DFT results

compound  space group  system  theory  remark  result
OH-terminated α-cristobalite SiO2(101), 4.9 single SiOH/nm²  -  reaction O-HfCl3* + iPrOH → O-HfCl2(OiPr)* + HCl (co-reactant's ligand exchange; following O-H* + HfCl4 → O-HfCl3* + HCl; the grafted Hf is bonded to one O and one OH of the surface), 1.63 nm² cell  RPBE//r2SCAN+rVV10  r2SCAN+rVV10 missed its lab check on barriers  activation barrier relative to the adsorbed state 0.76 eV; ETS − E(separated reactants) 0.46 eV; reverse barrier from the adsorbed products 0.16 eV; overall energy barrier including desorption (largest rise from any state to a later one) 0.76 eV
the reaction SiHI3* → SiI3* + H* on Cu(111)  -  -  harmonic transition-state theory on rev-vdW-DF2  this method missed its lab check on barriers; it probably has a faster way to split; no saddle was found on the path; further bonds break past the saddle  log10 of the rate constant of the forward reaction in s⁻¹ at 200 °C 10.9; log10 of the rate constant of the forward reaction in s⁻¹ at 300 °C 11.3; log10 of the rate constant of the forward reaction in s⁻¹ at 400 °C 11.6; log10 kb (s⁻¹ per site, unit coverages) at 300 °C 1.7; log10 of the fraction of gas-phase collisions with the surface that lead to reaction at 300 °C 0.0
gas-phase dissociation HiPr-amd → iPr-amd + H  -  parent molecule: N,N'-diisopropylacetamidine  r2SCAN-D4//ωB97X-D3(BJ)  not checked against measurements  bond dissociation energy (BDE) at 0 K 3.85 eV
HCl on the bare molybdenum (110) surface  -  coverage 0.89 per nm², intact  rev-vdW-DF2  the same calculation in r2SCAN+rVV10 missed its lab check; at best metastable, as a reacted form is lower in r2SCAN+rVV10  adsorption energy (negative if bound) -0.36 eV
normal In-O bond near the interface of a-Al2O3 on a-In3GaZn2O8  -  1.7 Å into the amorphous In3GaZn2O8 from interface 1, total charge 0, reaction: In-O + H2 → In-H + H-O  RPBE  one path at one site in one model; may include a change elsewhere in the stack; the end is hardly a minimum; not checked against measurements  final-state energy relative to the isolated neutral site and gas-phase H2 1.82 eV
SiF/IrSi(011), Si-terminated (axes b < a < c)  -  1.57 nm² cell  optB88-vdW//rev-vdW-DF2  not checked against measurements  mean energy of formation per adspecies at a surface density of 10.2 nm⁻², relative to HF(g), SiH4(g) and H2(g) -1.66 eV
cubic W  Im-3m  substitutional gold atom (Au_W)  r2SCAN + defect scattering theory  -  dilute-limit defect resistivity per at.% 10.1 μΩ cm per at.%
hexagonal Ru  P6_3/mmc  arsenic on a ruthenium site at an I2-type (0001) stacking fault  r²SCAN  not checked against measurements  segregation energy at the site closest to the fault plane (negative = bound) -0.607 eV
α-MoSi2  I4/mmm  Al on Mo's site  GGA-PBEsol  not checked against measurements  lowest principal elastic dipole moment (positive sign: defect expands the lattice) 1.2 eV; middle principal value of the elastic dipole tensor Pij (positive = expands the crystal) 6.3 eV; largest principal value of the elastic dipole tensor (positive for lattice expansion) 6.3 eV
amorphous Si2N2O surface terminated with 1.7 NH2, 3.4 OH and 3.4 NH groups per nm²  -  reaction O-H* + Si3H8 → O-SiH(SiH3)2* + H2, 1.18 nm² cell, gas at 10 Pa  transition-state theory on HSE06-D3(BJ)//r2SCAN+rVV10  r2SCAN+rVV10 missed its lab check on sticking probabilities; its edge-sharing tetrahedra may be unusually reactive; one patch of a glass that a learned potential made; the slab has a lower form  log10 of the net rate per site in s⁻¹ at 150 °C, for this reaction in the absence of competing ones -8.9; log10 of the net rate per site in s⁻¹ at 250 °C, for this reaction in the absence of competing ones -7.3; log10 of the net rate per site in s⁻¹ at 350 °C, for this reaction in the absence of competing ones -6.3; log10 of the net rate per site in s⁻¹ at 450 °C, for this reaction in the absence of competing ones -5.4
Ca/Si co-substituted wurtzite AlN with cation-site fractions of 8.33% Ca and 8.33% Si  -  (0001) film at -3% biaxial strain, one quasi-random Al40Ca4Si4N48 cell  r2SCAN+rVV10  -  V per cation 20.62 Å3; c/a 1.684; mean dimensionless internal parameter, u 0.3730; (σxx + σyy)/2 with z along the plane normal, tensile positive -13.9 GPa
AlN  -  Bi replacing Al  DD-RSH-CAM  -  dNN(Bi–N) at q = +2 2.06 angstrom; Bi dopant offset from the lattice site at q = +2 0.01 angstrom; dNN(Bi–N) at q = +1 2.15 angstrom; Bi dopant offset from the lattice site at q = +1 0.01 angstrom; dNN(Bi–N) at q = 0 2.21 angstrom; Bi dopant offset from the lattice site at q = 0 0.07 angstrom
2×1-reconstructed Si0.5Ge0.5(100) surface, one H per dimer atom  -  etch step (*Ge)2Ge(OH)2 + H2O(g) → (*Ge)Ge(OH)3 + *GeH (H2O breaking the Ge-Ge back bond; once the site has reacted with 1 H2O), 1.22 nm² cell  ωB97M-V//r2SCAN+rVV10  not checked against measurements; one random arrangement of the alloy  ΔE_ads before reaction (negative if bound) -0.47 eV; reaction energy referenced to the separated reactants 0.12 eV
amorphous HfO2 network  -  one He atom, at one cell's bottleneck, in a ring of 5 Hf and 5 O atoms, centred 0.93 Å from the nearest atom of the undisturbed glass, closest contact He to Hf 1.95 Å  rev-vdW-DF2 on r2SCAN+rVV10 geometries  not checked against measurements; a learned potential made the glass; bonds of the glass change  energy barrier for permeation from the gas phase to the highest saddle point on the most favourable path through the glass 1.41 eV; diffusion activation energy ED (maximum along the most favourable pathway through the glass, measured from the most stable site) 1.15 eV
4H-SiC  P63mc  vacancy of C next to a vacancy of C, 4H polytype, charge 0, on the C site with 4 Si at 1.89 Å, atom: C with 4 Si at 1.87 to 1.93 Å, 3.0 Å from the defect  r²SCAN  the vacancy's electrons may be shared out unevenly  C Bader charge q (ground state) -2.69 e; shift in the QTAIM atomic charge of C from its value in the defect-free crystal 0.04 e
GeO2 cluster model Ge(OH)3-OGeH3 in the intermediate state of its Ge–O bond-breaking reaction with HCl in water  -  3 further explicit waters, etchant at 1 mol/L, its parts already together, associative path; at this point: adduct  B3LYP-D4/C-PCM  -  distance between the central Ge and the leaving O 1.924 angstrom; length of the new Ge-Cl bond 2.380 angstrom; new bond–leaving group bond angle 179 °